DFT results

Cu2In2SiGeSe8 (space group C2) was studied in HSE06, where its mixing energy relative to CuInSiSe4 and CuInGeSe4 in the I-4 structure equals 0.653 meV atom⁻¹.